Mn4PAs3 (Pm) by MACE-MPA-0 (machine-learned potential) => volume 13.7 A^3/atom